| Compound | Case | Method | Remark | Result |
|---|---|---|---|---|
| nitrogen substituting for oxygen in amorphous InGaZnO4 with a low density of 5.53 g/cm³ | on O site, pre-defect bond distances 1.90 Å to Ga and 2.25/2.25/2.32 Å to In, EC − EF = 0, w.r.t. ½N2 and ½O2 | HSE06 (relaxed in HSE06) | a learned potential made the glass; not checked against measurements, and a related check on crystals missed; one site in one model | formation energy (charge +1) 5.50 eV; formation energy (charge 0) 4.83 eV; formation energy (charge -1) 3.92 eV |
| α-cristobalite SiO2(101) with 4.9 single silanols per nm² | reaction O-SiH2(NHtBu)* + H2O + H2O → O-SiH2(OH)* + tBuNH2 + H2O (co-reactant's ligand exchange; following O-H* + SiH2(NHtBu)2 → O-SiH2(NHtBu)* + tBuNH2; the grafted Si is bonded to one O of the surface), 1.63 nm² cell | ωB97M-V//r2SCAN+rVV10 with a CCSD(T) cluster correction | r2SCAN+rVV10 missed its lab check on barriers; a higher saddle may lie on the way; a lower path may exist | activation barrier (from the adsorbed state) 0.98 eV; transition-state energy (relative to the separated reactants) -0.14 eV; reverse barrier (from the adsorbed products) 1.09 eV; overall barrier (largest rise from any state to a later one, desorption included) 1.13 eV |